DFT results

m-HfO2, C_i center, net magnetization 1 μB (q = +1), 0 μB (q = 0) by DD-r2SCAN + one-dimensional multiphonon theory with HSE06 coupling (remark: near or past the s-wave limit, so it only shows fast capture; such values missed their lab check badly, and real capture can be far faster) -> direct multiphonon capture cross-section at 300 K (electron capture at charge +1) 3.3e-15 cm²
c-Si, S_Si–N_i complex, net magnetization 0 μB (q = +1), 1 μB (q = 0) by DD-r2SCAN + one-dimensional multiphonon theory with HSE06 coupling (remark: depends on the cell's size; from an extrapolated curve; near or past the s-wave limit, so it only shows fast capture; such values missed their lab check badly, and real capture can be far faster) -> direct multiphonon capture cross-section at 300 K (electron capture at charge +1) 1.3e-13 cm²
wurtzite GaN in P63mc, hexagonal, Mo_i center, net magnetization 3 μB (q = +3), 2 μB (q = +2) by r2SCAN + one-dimensional multiphonon theory with HSE06 coupling (remark: from an extrapolated curve; other routes probably dominate; such values missed their lab check badly, and real capture can be far faster) -> direct multiphonon capture cross-section at 300 K (electron capture at charge +3) 1.4e-15 cm²
beta-Si3N4 in P63/m, hexagonal, Pt_Si center, net magnetization 1 μB (q = -3), 0 μB (q = -4) by HISS + one-dimensional multiphonon theory with HSE06 coupling (remark: an unsure charge correction; the repulsion is overstated; depends on where the coupling is taken; such values missed their lab check badly, and real capture can be far faster) -> direct multiphonon capture cross-section at 300 K (electron capture at charge -3) 4.2e-23 cm²
4H-SiC in P63mc, interstitial Fe, net spin 0 μB at charge +2 and 1 μB at charge +1, in a metastable form at charge +1 by HSE06 + one-dimensional multiphonon theory (remark: a lower electronic state was found; such values missed their lab check badly, and real capture can be far faster) -> direct multiphonon capture cross-section at 300 K (hole capture at charge +1) 4.8e-21 cm², direct multiphonon capture cross-section at 150 K (hole capture at charge +1) 5.4e-22 cm², direct multiphonon capture cross-section at 450 K (hole capture at charge +1) 2e-20 cm², direct multiphonon capture coefficient at 300 K (hole capture at charge +1) 4.4e-14 cm³/s, activation energy of the capture cross-section near 300 K (hole capture at charge +1) 0.09 eV